Computed values

[MS1] Ba2GaO3Br in P4/nmm: volume per atom = 19.6 Å3/atom
[PET-MAD-S 1.6 (machine-learned potential)] In2CO in R-3m, -0.8% biaxial strain in the (0001) plane: volume per atom = 14.6 Å3/atom
[SevenNet-0 (machine-learned potential)] rhombohedral CdSnO3: volume per atom = 13.6 Å3/atom
[GGA-PBEsol] Au2MnF6 in C2/m: volume per atom = 15.5 Å3/atom
[r²SCAN] YLuZn2P2O2 in No. 10: volume per atom = 16.1 Å3/atom
[r²SCAN] Zn2InSb2 in No. 139: volume per atom = 25.3 Å3/atom
[PET-OMat-S+D3(BJ) (machine-learned potential)] CuBi2S3F in No. 11, -1% [010] uniaxial strain: volume per atom = 19.5 Å3/atom
[MACE-MPA-0 (machine-learned potential)] Co2PtNi2Al5 in P4mm, P4mm order with 9% unlike pairs: volume per atom = 12.3 Å3/atom
[MS-B86bl] YbNi2As2 in I4/mmm, +2% biaxial strain in the (100) plane: volume per atom = 16.3 Å3/atom
[optB88-vdW] TaCo in No. 221 (remark: not the ground state): volume per atom = 14.5 Å3/atom
[r²SCAN] HfV3Cd2C2 in No. 156: volume per atom = 14.3 Å3/atom
[PET-MAD-S 1.6 (machine-learned potential)] SrTa2Sb2O11 in No. 8: volume per atom = 15.4 Å3/atom
[GGA-PBEsol] Zr4Pd5In in No. 123, +1% [110] uniaxial strain: volume per atom = 18.0 Å3/atom
[r²SCAN] In2CS in No. 115: volume per atom = 20.8 Å3/atom
[MACE-MPA-0 (machine-learned potential)] CsVAs2S7 in C2 (remark: doubtful: it relaxed to a cell whose proportions differ from the given one's by over 8%): volume per atom = 28.4 Å3/atom
[GGA-PBEsol] In3Al2N2P3 in No. 160, under biaxial strain of -3% in the (0001) plane: volume per atom = 18.3 Å3/atom
[SevenNet-l3i5 (machine-learned potential)] Rh8Fe in I4/mmm, at 4 GPa: volume per atom = 13.7 Å3/atom
[DFT-LDA] Fe5CoRh2 in I4/mmm: volume per atom = 11.7 Å3/atom
[GGA-PBEsol] Nb2TaAu2 in No. 139: volume per atom = 17.3 Å3/atom
[r²SCAN] Ti8SiGeC4S2 in No. 44, under 8 GPa pressure: volume per atom = 12.3 Å3/atom
[HSE03] TiPdSi in Pnma: volume per atom = 14.6 Å3/atom
[GGA-PBEsol] NiAgSn6 in No. 148: volume per atom = 23.5 Å3/atom
[MACE-MPA-0 (machine-learned potential)] Cd2SnPbP3Bi in P1: volume per atom = 29.8 Å3/atom
[r2SCAN+D3(BJ)] CTe2 in P42/mnm: volume per atom = 36.4 Å3/atom